clean β-Si$_{3}$N$_{4}$ (0001) surface after reconstruction, one impact of a neutral 50 eV Ar atom, perpendicular impact on a slab at 0 K, lateral offsets of 1.78 Å from N lying 0.8 Å below the uppermost host atom and 0.46 Å from Si lying 1.9 Å below it, depth negative above that atom
functional: r2SCAN molecular dynamics
remark: one trajectory, not a mean
kinetic energy of the substrate at t = 26.7 fs: 20.96 eV
kinetic energy of the substrate at t = 40.5 fs: 18.16 eV
kinetic energy of the substrate at t = 87.9 fs: 9.71 eV
kinetic energy of the substrate at t = 126 fs: 11.81 eV
kinetic energy of the substrate at t = 142.7 fs: 10.97 eV
kinetic energy of the substrate at t = 176.4 fs: 9.66 eV

alpha-Al2O3 [R-3c], Ga on Al's site next to Zr on Al's site, charge 0, spin 1/2, about C1 symmetry, nucleus: O with 2 Al at 1.82 to 1.86 Å, 1 Ga at 2.07 Å and 1 Zr at 2.19 Å, 2.19 Å from the atom with the most spin
functional: r2SCAN on HSE06 geometries
remark: this charge is never the stable one; in a test radical the isotropic part was over 25% off the all-electron value
¹⁷O Fermi contact term: -12.3 MHz
anisotropic ¹⁷O hyperfine coupling constant b (A∥ = a + 2b): -3.73 MHz